Computed values

r²SCAN gives trigonal Nb10Ge7 [P-3m1] a density of states at the Fermi level of 0.44 per eV per atom.

r²SCAN predicts that SrRu2As2 [I4/mmm] has a density of states at the Fermi level of 0.33 per eV per atom.

r²SCAN predicts that tetragonal Y2Rh4Ga3Al [P-4m2] has a density of states at the Fermi level of 0.46 per eV per atom.

r²SCAN predicts that hexagonal ScMg3Zr3 [P63/m] has a density of states at the Fermi level of 0.83 per eV per atom.

r²SCAN gives Heusler Co2TiGe a density of states at the Fermi level of 0.20 per eV per atom.

r²SCAN gives tetragonal RhIrPt [I4mm] a density of states at the Fermi level of 1.33 per eV per atom.

r²SCAN gives monoclinic ScMg2Ag6 [C2/c] a density of states at the Fermi level of 0.40 per eV per atom.

r²SCAN predicts that rhombohedral TaCrZn [R-3m] has a density of states at the Fermi level of 0.58 per eV per atom.